{"formula": "6H-silicon carbide", "xc": "PBEsol", "energy per atom referenced to the R3m structure [meV per atom]": 0.06}
{"formula": "ordered PbS₀.₅Se₀.₅", "sg": "R3̄m", "xc": "PBE", "energy per atom referenced to the R3m structure [meV per atom]": -179.4}
{"formula": "zinc-blende ZnS", "xc": "r2SCAN", "energy per atom referenced to the R3m structure [meV per atom]": -1.07}
{"formula": "cubic PbTiO3", "sg": "Pm-3m", "xc": "r2SCAN", "remark": "doubtful: it includes the strain energy of another functional's geometry", "energy per atom referenced to the R3m structure [meV per atom]": 17.69}
{"formula": "InSe", "sg": "P63/mmc", "xc": "r2SCAN+D3(BJ)", "remark": "doubtful: it includes the strain energy of another functional's geometry", "energy per atom referenced to the R3m structure [meV per atom]": 141.1}